HSE06-D3(BJ) on r2SCAN+rVV10 geometries predicts that a bilayer of MoSiGeN4 (N-Si-N-Mo-N-Ge-N from the bottom) on MoSi2N4 in AbBcBbA AbBcBbA stacking (stacking notation starts at the bottom, capitals mark anions, common in-plane lattice imposed on the layers) (remark: not checked against measurements) has an electrostatic potential step (vacuum above minus below) of -586.5 mV.
optB86b-vdW predicts that a bilayer of GaSe-type GaInSe2 (Se-In-Ga-Se from the bottom) on SnSe2 in AbC BaaB stacking (sites lettered from the bottom, anions in capitals, strained to a common lattice) (remark: not checked against measurements) has an electrostatic potential step (vacuum above minus below) of 253.5 mV, an interlayer shear mode of rigid layers of 13.1 cm-1 and an interlayer breathing mode of rigid layers of 24.4 cm-1.
optB86b-vdW gives a bilayer of GaSe-type Ga2SSe (S-Ga-Ga-Se from the bottom) on HfS2 midway between AbC AbbA and AbC BccB stacking (stacking notation starts at the bottom, capitals mark anions, common in-plane lattice imposed on the layers) (remark: not checked against measurements) an electrostatic potential step (vacuum above minus below) of 277.0 mV.
rev-vdW-DF2 predicts that a bilayer of SnSSe (Se-Sn-S from the bottom) on PtSe2 in AbC BaC stacking (sites lettered from the bottom, anions in capitals, strained to a common lattice) (remark: not checked against measurements) has an electrostatic potential step (vacuum above minus below) of -325.4 mV, an interlayer shear mode of rigid layers of 14.6 cm-1 and an interlayer breathing mode of rigid layers of 28.0 cm-1.
optB86b-vdW predicts that parallel bilayer GaSe with AbbA BccB stacking (with +2% biaxial strain applied, stacking notation starts at the bottom, capitals mark anions) (remark: not checked against measurements) has an electrostatic potential step (vacuum above minus below) of -21.3 mV, an interlayer shear mode of rigid layers of 14.1 cm-1, an interlayer breathing mode of rigid layers of 25.4 cm-1 and a mean electrostatic potential at the upper layer's atoms minus the lower's of -22.5 mV.
optB86b-vdW predicts that an AbbA BccB bilayer of GaSe-type Ga2SSe with an Se/Se interface, atomic planes S-Ga-Ga-Se-Se-Ga-Ga-S from the bottom (site order: bottom to top, uppercase = anion) (remark: not checked against measurements) has an electrostatic potential step (vacuum above minus below) of -23.6 mV, an interlayer shear mode of rigid layers of 14.0 cm-1, an interlayer breathing mode of rigid layers of 27.0 cm-1 and a mean electrostatic potential at the upper layer's atoms minus the lower's of -23.2 mV.
HSE06-D3(BJ) on r2SCAN+rVV10 geometries gives AbC/AbC-stacked PtSSe over PtS2 (S, Pt and Se planes from the bottom up) (stacking notation starts at the bottom, capitals mark anions, common in-plane lattice imposed on the layers) (remark: not checked against measurements) an electrostatic potential step (vacuum above minus below) of 743.0 mV.
HSE06-D3(BJ) on r2SCAN+rVV10 geometries gives an AbC AbC-stacked parallel MgBr2-on-HfSe2 heterobilayer (stacking notation starts at the bottom, capitals mark anions, common in-plane lattice imposed on the layers) (remark: not checked against measurements) an electrostatic potential step (vacuum above minus below) of 87.2 mV.